r2SCAN gives the (10-10) facet of CeRu3B2 [P6/mmm] (remark: perhaps lowered by a distortion) a surface energy per unit area of 2.10 J m⁻².
r2SCAN predicts that Ra$_2$Sb$_2$O$_7$ [P-1] has a separation between the STH level and the top of the valence band of 2.89 eV and an E$_{ST}$ (hole) of 0.978 eV.
r2SCAN+rVV10 gives NpTe$_3$ [Cmcm] a formation energy per atom of -0.96 eV/atom.
r2SCAN0 gives AgMg15Si8O32 [C2/m] (remark: the magnetic order is undecided) a maximum on-site magnetic moment of 0.54 Bohr magnetons and a saturation magnetisation μ_0M_s of 0.02 T.
r2SCAN gives LaNi$_2$In [Pmma] a bulk modulus B$_0$ of 82 GPa.
r2SCAN gives SrAg9Ga2 [I41/amd] a G-modulus of 18 GPa and a Young modulus of 51 GPa.
r2SCAN gives Pd$_8$Au$_2$Tl [C2/m] a bulk modulus B$_0$ of 166 GPa.
r2SCAN predicts that the NiWO$_4$ (0 1 0) surface [P2/c] (on: cation) has a ΔE$_{ads}$(H$_2$O) at a metal/metalloid cation site of -0.98 eV, a ΔE$_{ads}$(NH$_3$) at a metal/metalloid cation site of -1.24 eV and an E$_{ads}$(H$_2$O) − E$_{ads}$(NH$_3$) on a metal or metalloid ion of 0.26 eV.